compound	case	functional	remark	calculated smallest direct gap [eV]
molybdenum ditelluride (MoTe2)	nanosheet, 2L, θ = 180°, Te atop Mo	HSEsol	-	1.583
GaS	sheet	HSE06@PBE	-	3.695
tungsten disulfide (WS2)	nanosheet, bilayer, one layer rotated by 180°, S directly above S	GLLB-SC	-	2.523
indium monosulfide (InS)	nanosheet, bilayer, one layer rotated by 180°, S directly above S	revPBE	-	1.639
tin disulfide (SnS2)	nanosheet, 2L, parallel orientation, S eclipsing S	PBE+D3(BJ)	-	1.750
NiSO	nanosheet	DFT (LDA)	-	0.863
molybdenum disulfide (MoS2)	nanosheet, 2L, θ = 180°, S atop Mo	HSE03	-	2.174
InSbSe2Te	nanosheet, 0°-stacked bilayer with Te directly above non-interfacial Se	hybrid DFT (HSE06)	doubtful: the step to a band edge, which was taken from another method's bands, may not hold here	0.766